{"compound": "Li2AgIn2", "space_group": "R3m", "method": "DFT-r2SCAN", "enthalpy of formation [eV atom⁻¹]": -0.28}
{"compound": "monoclinic InSc₅N₆", "space_group": "P2/m", "system": "neutral antisite In on the Sc sublattice (In(Sc)) (site 2 of 3), 24-atom cell, chemical potentials of the pure elements", "method": "rev-vdW-DF2", "remark": "doubtful: it includes the strain energy of another functional's geometry", "formation enthalpy [eV]": 5.00}